We ran DFT-PBE on a neutral Mg vacancy in CdMgZn2Se4 (P-42m) (32-atom cell) (remark: doubtful: the moment doesn't fit the electron count, so bands are partly filled on this k-mesh) and found that its M_tot per cell is 0.886 μB and its largest atomic spin magnetic moment is 0.100 μB.

We ran PBE+D3(BJ) on a neutral missing Mo atom in MoWO4 (P-6m2, no. 187) (supercell size: 24 atoms) (remark: doubtful) and found that its M_tot per cell is 0.123 μB and its largest atomic spin magnetic moment is 0.017 μB.

When a neutral missing In atom (site 1 of 2) in AlIn2N3 (P3m1, no. 156) (supercell size: 24 atoms) is calculated with DFT-r2SCAN, the M_tot per cell is 3 μB.

We ran DFT-PBE on neutral interstitial Ni in NiVSi (F-43m, no. 216) (supercell size: 24 atoms) and found that its M_tot per cell is 6.866 μB and its largest atomic spin magnetic moment is 0.894 μB.

We ran SCAN on N substituting for O (site 7 of 9) in lanthanum yttrium oxide (P3m1, no. 156) (11.1% N substitution) (remark: doubtful) and found that its M_tot per cell is 1 μB and its largest atomic spin magnetic moment is 0.297 μB.

We ran DFT-PBE on N substituting for Se (site 4 of 5) in Zn3CdMgSe5 (R3m, no. 160) (20% N substitution) (remark: doubtful: the moment doesn't fit the electron count, so bands are partly filled on this k-mesh) and found that its M_tot per cell is 0.830 μB and its largest atomic spin magnetic moment is 0.479 μB.

We ran DFT-PBEsol on Pb substituting for Al in aluminum nitride (4.17% Pb-doped, under +1% (0001) epitaxial strain) and found that its M_tot per cell is 0.998 μB and its largest atomic spin magnetic moment is 0.158 μB.

We ran DFT-r2SCAN on Nb substituting for Ti in sodium lanthanum titanate (I-42m, no. 121) (12.5% Nb substitution) (remark: doubtful: the moment doesn't fit the electron count, so bands are partly filled on this k-mesh) and found that its M_tot per cell is 0.530 μB and its largest atomic spin magnetic moment is 0.072 μB.

When C substituting for N in ScGa2AlN4 (P-42m) (25% C) is calculated with mBJ, the M_tot per cell is 1 μB and the largest atomic spin magnetic moment is 0.394 μB.

When P substituting for C (site 4 of 7) in SnSi6C7 (R3m, no. 160) (14.3% P substitution) is calculated with DFT-PBEsol (remark: doubtful), the M_tot per cell is 0.266 μB and the largest atomic spin magnetic moment is 0.019 μB.

When N substituting for O (site 2 of 2) in BST50 (I4mm, no. 107) (16.7% N substitution) is calculated with mBJ, the M_tot per cell is 1 μB and the largest atomic spin magnetic moment is 0.585 μB.

We ran DFT-PBE on B substituting for Si in GeSiO4 (I-4, no. 82) (1/5 substitution) and found that its M_tot per cell is 1 μB and its largest atomic spin magnetic moment is 0.197 μB.

We ran DFT-PBEsol on In substituting for Sn in PbSn3Se4 (Pm-3m, no. 221) (1/12 substitution) (remark: doubtful) and found that its M_tot per cell is 0.213 μB and its largest atomic spin magnetic moment is 0.035 μB.

We ran DFT-PBEsol on a neutral missing Cd atom (next to 4 Se) in Cd3SSe2 (I-4m2, no. 119) (supercell size: 30 atoms) (remark: doubtful: the moment doesn't fit the electron count, so bands are partly filled on this k-mesh) and found that its M_tot per cell is 1.249 μB and its largest atomic spin magnetic moment is 0.130 μB.

When Nb substituting for Ti in GeTiO4 (P-42_1m, no. 113) (1/4 substitution) is calculated with DFT-r2SCAN, the M_tot per cell is 0.993 μB and the largest atomic spin magnetic moment is 0.483 μB.

We ran DFT-PBEsol on In substituting for Pb (5-fold site) in Pb2SO5 (C2/m, no. 12) (12.5% In substitution) (remark: doubtful: the cell isn't fully relaxed) and found that its M_tot per cell is 1 μB and its largest atomic spin magnetic moment is 0.417 μB.

We ran DFT-r2SCAN on a neutral missing F atom in matlockite-type BaFCl (supercell size: 24 atoms) and found that its M_tot per cell is 0.999 μB and its largest atomic spin magnetic moment is 0.031 μB.

We ran DFT-PBEsol on Zn substituting for Cu in CuAuCs2O2 (C2/m, no. 12) (1/6 substitution) (remark: doubtful: the moment doesn't fit the electron count, so bands are partly filled on this k-mesh) and found that its M_tot per cell is 0.514 μB and its largest atomic spin magnetic moment is 0.032 μB.

When a neutral missing N atom (site 3 of 4) in Ge3Si3N8 (Imm2, no. 44) (supercell size: 28 atoms) is calculated with DFT-PBE (remark: doubtful), the M_tot per cell is 0.083 μB and the largest atomic spin magnetic moment is 0.013 μB.

When P substituting for O in tetragonal zirconia (6.25% P substitution) is calculated with DFT-PBE, the M_tot per cell is 1 μB and the largest atomic spin magnetic moment is 0.406 μB.

When Se substituting for Cl in cesium hexachlororhenate (Fm-3m, no. 225) (1/24 substitution) is calculated with DFT (LDA), the M_tot per cell is 10.96 μB and the largest atomic spin magnetic moment is 2.139 μB.

We ran DFT-PBEsol on a neutral missing Sc atom (site 1 of 2) in InSc2YN4 (I-4m2, no. 119) (supercell size: 32 atoms) (remark: doubtful: the moment doesn't fit the electron count, so bands are partly filled on this k-mesh) and found that its M_tot per cell is 1.407 μB and its largest atomic spin magnetic moment is 0.131 μB.

When a neutral missing Al atom (site 2 of 2) in Al3GaN4 (C222, no. 21) (in-plane biaxial strain of -2.4%, (110) orientation (pseudocubic {100}), 32-atom simulation cell) is calculated with DFT-PBEsol (remark: doubtful: the cell, or its vacuum, may be too small for this result), the M_tot per cell is 0.498 μB and the largest atomic spin magnetic moment is 0.161 μB.

We ran DFT (LDA) on a neutral missing Li atom in lithium fluoride (supercell size: 54 atoms) and found that its M_tot per cell is 0.993 μB and its largest atomic spin magnetic moment is 0.061 μB.